Computed values

At the PBE level, Mg4SSe2Te (P3m1) shows a Debye characteristic temperature from elastic data of 243.6 K. At the PBEsol level, trigonal GaB2PAs2 (P3m1) shows a Debye characteristic temperature from elastic data of 483.5 K. In experiments on Ni (Fm-3m), the Debye temperature is 450 K (calorimetric, low-temperature limit). According to LDA, Ni (Fm-3m) has a Debye characteristic temperature from elastic data of 526.2 K. According to SevenNet-l3i5 (machine-learned potential), monoclinic NiZn2O3 (Cm) (remark: not the ground state) has a Debye characteristic temperature from elastic data of 242.6 K. According to PBEsol, hexagonal LaPtSb (P-6m2) has a Debye characteristic temperature from elastic data of 203.9 K. According to Stillinger-Weber (force field), monoclinic Hg2SSe (Cm) has a Debye characteristic temperature from elastic data of 182.7 K. At the PET-OMat-S (machine-learned potential) level, rhombohedral iron palladium (R-3m) shows a Debye characteristic temperature from elastic data of 351.1 K. According to RPBE, trigonal TiMoN2 (P-3m1) has a Debye characteristic temperature from elastic data of 816.9 K. According to PBE, monoclinic GeTi2O6 (C2) has a Debye characteristic temperature from elastic data of 286.2 K. According to PBE, hexagonal WTiSi2 (P-6m2) has a Debye characteristic temperature from elastic data of 431.1 K. At the SevenNet-l3i5 (machine-learned potential) level, tetragonal Mg2Bi (I4/mmm) shows a Debye characteristic temperature from elastic data of 144.8 K. At the PET-OMat-S (machine-learned potential) level, orthorhombic Ga5BAsSb5 (Pmm2) shows a Debye characteristic temperature from elastic data of 236.3 K. At the LDA level, tetragonal VTiCN (P4/mmm) shows a Debye characteristic temperature from elastic data of 985.7 K. At the RPBE level, trigonal KTlI2 (P-3m1) shows a Debye characteristic temperature from elastic data of 96.60 K. According to PBE, Ga3PAs2 (P3m1) has a Debye characteristic temperature from elastic data of 354.3 K. At the PBEsol level, In2GaP3 (P3m1) shows a Debye characteristic temperature from elastic data of 325.8 K. At the LDA level, tetragonal NiCu2Li (P4/mmm) shows a Debye characteristic temperature from elastic data of 402.0 K. According to PBE, trigonal GaBNP (P3m1) has a Debye characteristic temperature from elastic data of 750.6 K. In experiments on BaSnO3 (Pm-3m), the Debye temperature is 497 K (cubic, single crystal, calorimetric, undoped, flux-grown, specific heat). According to PBEsol, cubic barium metastannate has a Debye characteristic temperature from elastic data of 500.6 K. At the r2SCAN level, trigonal InGa2P3 (P3m1) shows a Debye characteristic temperature from elastic data of 390.6 K. At the LDA level, MgCdHgTe3 (P3m1) shows a Debye characteristic temperature from elastic data of 152.9 K. At the PBEsol level, GaAlSb2 (R3m) shows a Debye characteristic temperature from elastic data of 267.3 K. Experimentally, AuIn2 (Fm-3m) has a Debye temperature of 187 K. According to r2SCAN, AuIn2 (P-3m1) has a Debye characteristic temperature from elastic data of 120.1 K. According to PBE, InAl2Sb3 (P3m1) has a Debye characteristic temperature from elastic data of 244.8 K.